At the Stillinger-Weber (force field) level, ordered Hg0.75Zn0.25Se0.5Te0.25S0.25 [Pm, #6] (+2% biaxial strain in the (001) plane) shows a strain energy of 6.185 meV per atom and a direction-averaged in-plane stress σip (positive for tension) of 1.796 GPa.
At the GGA-PBE level, LaSi2NbO8 [I-4m2] (+2.25% biaxial strain in the (001) plane, other dimensions held) shows a strain energy of 11.22 meV per atom and a direction-averaged in-plane stress σip (positive for tension) of 6.484 GPa.
At the Stillinger-Weber (force field) level, a sheet of tungsten(IV) telluride (+1.6% uniaxial strain in its plane, at right angles to a shortest lattice vector) shows a strain energy of 2.428 meV per atom and a 2D uniaxial stress σ (positive in tension) of 1.312 N/m.
At the GGA-PBEsol level, ordered Sn0.5Si0.5O2 [P2_1, #4] (+3% biaxial strain in the (001) plane) shows a strain energy of 1.676 meV per atom and a direction-averaged in-plane stress σip (positive for tension) of 0.763 GPa.
At the GFN1-xTB (tight binding) level, anatase titanium(IV) oxide (+1% biaxial strain in the (110) plane) shows a strain energy of 1.395 meV per atom and a direction-averaged in-plane stress σip (positive for tension) of 2.169 GPa.
According to PET-MAD-S 1.6 (machine-learned potential), ordered Sc0.4In0.2Al0.4N [R-3m, #166] (-1.2% biaxial strain in the (11-20) plane) has a strain energy of 4.675 meV per atom and a direction-averaged in-plane stress σip (positive for tension) of -6.215 GPa.
At the GGA-PBE level, fct iron platinum (+1.6% biaxial strain in the (001) plane) (remark: doubtful) shows a strain energy of 6.282 meV per atom.
At the rigid-ion Morse (force field) level, magnesium metagermanate [R32, #155] (+1.2% biaxial strain in the (0001) plane) shows a strain energy of 3.479 meV per atom and a direction-averaged in-plane stress σip (positive for tension) of 4.642 GPa.